Calculations on Ir$_{3}$V$_{2}$W in P4/mmm with r2SCAN (remark: metallic, and in good metals electrons carry most of the heat) yield a bulk over shear modulus of 2.05, a longitudinal sound speed of 5.54 km/s, a transverse sound speed of 3.01 km/s, a mean sound speed of 3.36 km/s, a Debye temperature of 415 K and a minimum lattice thermal conductivity of 1.1 W/(m K).
Calculations on RhRuY$_{2}$Zn in Imm2 with r2SCAN (remark: metallic, and in good metals electrons carry most of the heat) yield a bulk over shear modulus of 3.22, a longitudinal sound speed of 4.57 km/s, a transverse sound speed of 2.14 km/s, a mean sound speed of 2.41 km/s, a Debye temperature of 266 K and a minimum lattice thermal conductivity of 0.68 W/(m K).
With r2SCAN+rVV10, we obtain for Mg$_{2}$P$_{2}$Se$_{6}$ in R$\bar{3}$ a bulk over shear modulus of 1.52, a longitudinal sound speed of 3.59 km/s, a transverse sound speed of 2.13 km/s, a mean sound speed of 2.35 km/s, a Debye temperature of 243 K and a minimum lattice thermal conductivity of 0.53 W/(m K).
With r2SCAN, we obtain for Ag$_{2}$BaY in P4/mmm (remark: metallic, and in good metals electrons carry most of the heat) a bulk over shear modulus of 2.44, a longitudinal sound speed of 3.15 km/s, a transverse sound speed of 1.62 km/s, a mean sound speed of 1.82 km/s, a Debye temperature of 178 K and a minimum lattice thermal conductivity of 0.38 W/(m K).